Simulation summary

orthorhombic ordered Ge₀.₅Si₂.₅C in Pmm2 (+2.4% uniaxial strain along [100]) was studied in mBEEF, where its volume equals 15 Å³/atom.
tetragonal BSi₂P in I4̄2d (-1.2% uniaxial strain along [100]) was studied in r2SCAN meta-GGA, where its volume equals 15 Å³/atom.
Within HISS, TlHfS2Cl in P21/m is found to have a volume of 27 Å³/atom.
rhombohedral LaAuO₂ in R3̄m was studied in MACE-MPA-0 (machine-learned potential), where its volume equals 20 Å³/atom.